First-principles data

H₂N–Si(μ-CH₂)Si–CH₃ dimer
functional: VASP (PBE, half hole)
left-atom Si 2p core level shift: 0.70 eV
Si 2p core-level shift of the right atom: 0.64 eV

F–Si–Si–H surface dimer under −1% strain
functional: VASP (PBE, initial state)
left-atom Si 2p core level shift: 0.75 eV
Si 2p core-level shift of the right atom: -0.08 eV

surface of H₃CO–Si–Si(O)(O)–H dimers strained by −1%
functional: VASP (PBE, initial state)
left-atom Si 2p core level shift: 0.47 eV
Si 2p core-level shift of the right atom: 1.22 eV

−1% strained Cl-Si-CH₂-Si-H dimer structure
functional: VASP (PBE, half hole)
left-atom Si 2p core level shift: 1.24 eV
Si 2p core-level shift of the right atom: 0.26 eV

CH₂-bridged silicon dimer with H₃C (left) and H (right) terminations at +1.5% strain
functional: Quantum ESPRESSO (PBE, equivalent core)
left-atom Si 2p core level shift: 0.68 eV
Si 2p core-level shift of the right atom: 0.45 eV